formula  symmetry  method  avg. Bader charge (La) [e]  avg. Bader charge (Rh) [e]  avg. Bader charge (Pt) [e]
La8Rh3Pt2  C2/m  r2SCAN  1.19  -1.82  -2.05